DFT results

When a (11-20)-oriented surface of AlRuSrO6 in P312 (10.0 Å film) is calculated with DFT-r2SCAN, the largest atomic spin magnetic moment is 1.094 μ_B.
We ran DFT-HSE06 on Ba2InReO6 in Fm-3m and found that its largest atomic spin magnetic moment is 1.619 μ_B.
When a (100)-oriented surface of Cr2ReO6 in P42/mnm (9.0 Å film) is calculated with r2SCAN+rVV10, the largest atomic spin magnetic moment is 2.538 μ_B.
We ran HSE12s on a (010)-oriented surface of CoZr2S4 in Cm (3.6 Å film) and found that its largest atomic spin magnetic moment is 1.938 μ_B.
When Co4FeZr in F-43m is calculated with DFT-PBEsol, the largest atomic spin magnetic moment is 2.796 μ_B.
When the neutral Au vacancy (V_Au) in AuYO2 in R-3m (28-atom cell) is calculated with DFT-r2SCAN, the largest atomic spin magnetic moment is 0.091 μ_B.
We ran DFT-PBEsol on a (110)-oriented surface of Ni2Co2GeSi3 in Fmm2 (6.6 Å film) (remark: doubtful) and found that its largest atomic spin magnetic moment is 0.320 μ_B.
We ran r2SCAN+rVV10 on natrochalcite-type NaH3Co2Mo2O10 and found that its largest atomic spin magnetic moment is 2.628 μ_B.
When PuBr3-type neodymium bromide is calculated with DFT (LDA), the largest atomic spin magnetic moment is 3.123 μ_B.
When O-site Ge (Ge_O) (site 3 of 3) in CaV2O6 (calcium metavanadate) in C2/m (1 in 18) is calculated with SCAN (remark: doubtful: differences from other cells or methods may come from unequal k-meshes, smearings or other settings), the largest atomic spin magnetic moment is 1.018 μ_B.
We ran HISS on the (100) surface of YbFe2Ge2 in I4/mmm (3.9 Å film) (remark: doubtful: the result may owe much to the strain of another method's geometry) and found that its largest atomic spin magnetic moment is 2.639 μ_B.
We ran DFT-HSE06 on the (010) surface of LaVOSe2 in C2/m (3.9 Å film) and found that its largest atomic spin magnetic moment is 1.929 μ_B.